Simulation summary

SrRuP (P4/nmm) / r²SCAN / average DOS within approximately ±0.4 eV of the Fermi level 0.492 states/eV per atom